DFT results

Cs$_3$Li$_3$Fe$_3$AsS$_5$ [P1], intermediate defect pair by r2SCAN => lattice parameter a 8.146 Å, length of lattice vector b 9.667 Å, c lattice constant 9.736 Å, closest separation of the As atom pair 4.365 Å
RbSO2H [C2/m], Ra substituting for Rb (5-fold site), 1 in 8 by HSE06 => lattice parameter a 10.28 Å, length of lattice vector b 5.916 Å, c lattice constant 12.41 Å, relative variation of the volume per atom 0.254 %